Computed values

Formula	Space group	System	Theory	Result	experiment
silver indium tin antimonide (Ag$_{2}$InSnSb$_{2}$)	R3m	-	HSE06 hybrid DFT	lowest optical phonon at the zone centre (negative if imaginary) 31.95 cm⁻¹	-
MgCu$_{2}$SnOSe$_{3}$	Cm	-	r2SCAN meta-GGA	mean distance from the O site to its 4 nearest neighbours 2.056 Å	-
YAgZn	P-6m2	-	PET-OMAD-S (machine-learned potential)	bulk modulus 70 GPa	-
TiRhCuSn	F-43m	-	MN15	calculated band gap 1.60 eV	-
MgP2	Pna21	-	HLE17	mean electron mass 0.61 electron masses	-
magnesium tin oxide (Mg$_{3}$SnO)	Pm$\bar{3}$m	-	MACE-MPA-0 (machine-learned potential)	lowest optical phonon at the zone centre (negative if imaginary) 145.7 cm⁻¹	-
lanthanum copper arsenide (LaCuAs)	P$\bar{6}$m2	-	HISS+SOC	density of states within about 0.2 eV of the Fermi level 0.586 states/eV per atom; mean Fermi velocity 3.922 10⁵ m/s	-
intermetallic VRh$_{2}$Ag	Ama2	-	r2SCAN meta-GGA	density of states within about 0.2 eV of the Fermi level 0.595 states/eV per atom	-
lead dioxide	C2/m	-	GGA-PBEsol	energy of formation -0.85 eV per atom	PbO2 (rutile, P42/mnm): formation enthalpy = -277 kJ/mol (298 K)
sodium silver aluminum fluoride (NaAgAlF$_{6}$)	C2	-	DFT-LDA	calculated band gap 0.00 eV	-
Ga$_{4}$AsBi$_{3}$	P$\bar{4}$3m	-	HISS	Poisson's ratio (Hill average) 0.239; longitudinal speed of sound in a polycrystal 3.718 km/s; transverse speed of sound in a polycrystal 2.176 km/s; elastic Debye temperature 234.2 K	-
Rb2HOBr	P21/m	-1% uniaxial strain along [001]	DSH	calculated smallest direct gap 7.579 eV	-